Computed values

With transition-state theory on HSE06-D3(BJ)//r2SCAN+rVV10 with a ωB97M-V cluster correction, we obtain for the etch step (*Ge)SiH2Cl + HF(g) + H2O(g) → *GeH + H2O(g) + SiH2ClF(g) (HF breaking the last Si-Ge back bond, with H2O as the proton's relay) on Ge(111), with one H on each top Ge atom (1.25 nm² cell) (remark: r2SCAN+rVV10 missed its lab check on barriers) a log10(k/s⁻¹) for barrier crossing from the adsorbed state at 25 °C of -6.9, a log10(k/s⁻¹) for barrier crossing from the adsorbed state at 250 °C of 0.0 and a log10(k/s⁻¹) for barrier crossing from the adsorbed state at 600 °C of 3.6.
Calculations on the reaction N-H* + V(NMe2)4 → N-V(NMe2)3* + HNMe2 (first ligand exchange) on β-Si3N4(0001) with 6.0 surface NH2 and 6.0 surface NH species per square nanometre (lateral cell area of 1.50 nm²) with transition-state theory on r2SCAN+rVV10 (remark: this method missed its lab check on barriers) yield a log10(k/s⁻¹) from the adsorbed state at 100 °C of -5.3, a log10(k/s⁻¹) from the adsorbed state at 200 °C of -1.6, a log10(k/s⁻¹) from the adsorbed state at 300 °C of 0.8 and a log10(k/s⁻¹) from the adsorbed state at 400 °C of 2.6.
Calculations on the reaction O-AlMeCl* + H2O2 → O-AlCl(OOH)* + CH4 (co-reactant's ligand exchange; following O-H* + AlMe2Cl → O-AlMeCl* + CH4; the grafted Al is bonded to one O and one OH of the surface) on α-cristobalite SiO2(101) with 4.9 single silanols per nm² (1.63 nm² cell) with transition-state theory on rev-vdW-DF2//r2SCAN+rVV10 (remark: r2SCAN+rVV10 missed its lab check on barriers) yield a log10(k/s⁻¹) from the adsorbed state at 300 °C of 4.2 and a log10(k/s⁻¹) from the adsorbed state at 400 °C of 5.4.
Calculations on the reaction Si-H* + TaCl5 → Si-Cl* + TaHCl4 (ligand's swap with surface hydrogen) on 2×1-reconstructed Si(100) surface with each dimer atom capped by a single hydrogen atom (lateral cell size 1.18 nm²) with transition-state theory on HSE06-D3(BJ)//r2SCAN+rVV10 (remark: not checked against measurements) yield a log10(k/s⁻¹) from the adsorbed state at 400 °C of 4.6.
With transition-state theory on r2SCAN+rVV10, we obtain for the etch step *Ga + *AsH + HCl(g) + H2O(g) → *Ga-Cl + *AsH-H + H2O(g) (HCl splitting its H-Cl bond over Ga and AsH, with H2O as the proton's relay) on GaAs(100)-(2×2), ending in As dimers with one H each (1.28 nm² cell) (remark: not checked against measurements) a log10(k/s⁻¹) from the adsorbed state at 25 °C of -3.1, a log10(k/s⁻¹) from the adsorbed state at 250 °C of 2.9 and a log10(k/s⁻¹) from the adsorbed state at 600 °C of 6.1.
Calculations on the ligand transfer F* + Hacac → acac* + HF, which hands acac to a top Al atom (originally bonded to 3 N and 3 F) on AlN(0001), with three F for every four top Al atoms (1.33 nm² cell) with transition-state theory on ωB97M-V//r2SCAN+rVV10 (remark: r2SCAN+rVV10 missed its lab check on barriers; a bond has opened before the start, over an unknown barrier; the barrier may be largely the molecule's release from another site; the polar slab has an unscreened field; the products lie above the transition state) yield a log10(k/s⁻¹) from the adsorbed state at 150 °C of 7.2, a log10(k/s⁻¹) from the adsorbed state at 250 °C of 8.3 and a log10(k/s⁻¹) from the adsorbed state at 350 °C of 9.0.